Simulation summary

gaseous SbF4, name: antimony tetrafluoride by binary-encounter-Bethe (BEB) theory on Hartree-Fock orbitals with an ωB97M-V threshold (remark: not checked against measurements) → k_iz (Maxwellian, T_e = 2 eV) 2.2e-17 m³/s, k_iz (Maxwellian, T_e = 3 eV) 2.7e-16 m³/s, k_iz (Maxwellian, T_e = 5 eV) 3e-15 m³/s, k_iz (Maxwellian, T_e = 10 eV) 2.5e-14 m³/s
gaseous Mn(CO)5, name: pentacarbonylmanganese by ωB97X-D3(BJ) → shortest centre–ligand Mn–C bond distance 1.821 angstrom, maximum centre-to-ligand Mn–C distance 1.861 angstrom, smallest C–Mn–C bond angle 89 °, largest angle subtended at Mn by two C atoms 167 °
4H-carborundum (P6₃mc), substitutional Cr on the Si site (Cr_Si), 4H polytype, charge -1, spin 3/2, on the quasi-cubic site of Si, about Cs symmetry, nucleus: Cr with 4 C at 2.00 to 2.03 Å, part of the defect and with the most spin by DFT-HSE06 (remark: transition-metal guests' couplings missed their lab check; the orbital term is left out, and may be large) → ⁵³Cr A-tensor principal component of smallest magnitude 6.82 MHz, ⁵³Cr A-tensor principal component of second-largest magnitude 18.6 MHz, ⁵³Cr hyperfine tensor eigenvalue with the largest absolute value 23.5 MHz, core-electron part of the ⁵³Cr isotropic HFCC 51.3 MHz
amorphous In-Ga-Zn oxide (In:Ga:Zn = 1:3:2), Zn atom (bonded to 4 O; 3.34 Å from the defect) at an O vacancy holding two H (charge 0; as two H on metals; the missing O was bonded to 2 Ga and 1 Zn; nearest metals Ga at 1.7 Å, Zn at 2.0 Å, Ga at 2.0 Å, Ga at 3.1 Å and In at 3.4 Å) by HSE06 on r²SCAN geometries (remark: such values missed their lab check; a learned potential made the glass; the sign means little, as η is near 1) → C_Q(⁶⁷Zn) -25.2 MHz
the aqueous cleavage of the Si-C bond of SiF3-CH(SiH3)2 (a cluster model of SiC or SiCO) by HF, 3 further explicit waters, etchant at 1 mol/L, an alternative to the lowest path found, associative path by LC-ωPBE-D3(BJ)/SMD//B3LYP-D4 (remark: this method missed its lab check) → activation free energy at 25 °C (largest rise from the reactants or any earlier minimum) 158.3 kJ/mol
interstitial C solute at the 48.9° asymmetric Σ51 GB, (1 -4 0)/(-10 -2 7), in bcc Mo, 123 sites prescreened with a machine-learned potential, this one at rank 24 from the most stable, 0.81 solute atoms per square nanometre by DFT-r2SCAN → d_min(C-Mo) 2.05 angstrom, Q_Bader of solute C -1.50 e, V_Voronoi(C solute) 10.3 Å^3
Cl-loss channel forming AuCl₂⁻ in DEA to gaseous AuCl₃ by B2GP-PLYP-D3(BJ)//ωB97X-D3(BJ) (remark: not checked against measurements) → thermodynamic threshold energy at 0 K -3.19 eV
*AlHF₂ → *AlHF + *F over Ru(0001) by rev-vdW-DF2 (remark: this method missed its lab check) → E_TS − E_IS, with the adsorbed reactant as initial state 0.97 eV, saddle-point energy with respect to the gaseous reactant -1.44 eV
amorphous SiO₂ with 4.1×10¹⁴ OH/cm², reaction O-H* + SiH2(NEt2)2 → O-SiH2(NEt2)* + HNEt2 (first ligand exchange), lateral cell area of 1.45 nm² by RPBE//r²SCAN+rVV10 (remark: r2SCAN+rVV10 missed its lab check on barriers; a higher saddle may lie on the way; one patch of a glass that a learned potential made; the by-product is still bonded) → reverse activation energy from the adsorbed products 0.38 eV
amorphous InGaZnO4 (cooled at 3 K/ps), O atom (neighbours Ga at 1.94 Å (which has 5 O), Ga at 1.99 Å (5 O), In at 2.24 Å (5 O), In at 2.30 Å (6 O); 1.74 Å from the defect) at an O vacancy (charge +2; the missing O was bonded to 3 Ga; nearest metals Ga at 1.7 Å, Ga at 2.1 Å, Ga at 2.7 Å, Ga at 2.7 Å and In at 3.3 Å) by LAK with a full core hole on r²SCAN geometries (remark: such values missed their lab check; a learned potential made the glass; includes a lasting rearrangement of the glass) → defect-induced shift of the same atom's O K-edge onset 0.16 eV, O K-edge XANES centroid shift (same atom, with defect minus without) 0.11 eV
clean Al(111), C atom (bonded to H and 2 C; one of 5 alike) of intact adsorbed aniline, surface coverage 0.91 nm⁻² by r²SCAN+rVV10 → carbon–hydrogen bond length 1.08 angstrom, d(C–C) 1.39 angstrom, vertical position with respect to the top non-H surface atom prior to adsorption 3.7 angstrom
amorphous Ga-Zn oxide (Ga:Zn = 1:2), Ga atom (bonded to 4 O; 3.44 Å from the defect) at an O vacancy holding one H (charge -1; as H on metal; the missing O was bonded to 2 Ga and 2 Zn; nearest metals Ga at 1.8 Å, Zn at 2.6 Å, Zn at 2.8 Å, Zn at 3.3 Å and Zn at 3.4 Å) by DFT-r2SCAN (remark: not checked against measurements; a learned potential made the glass; metals trap two of the electrons, and in HSE06 such forms are almost never as stable as charge +1; includes a lasting rearrangement of the glass; without the cell's charged background, about 0.2 eV higher per unit of positive charge; with the core hole its sign may differ) → ΔE_B(Ga 1s, initial state) with respect to the pristine-film Ga average 0.36 eV, initial-state Ga 1s core-level shift (CLS) from the same atom's binding energy in the pristine structure 0.13 eV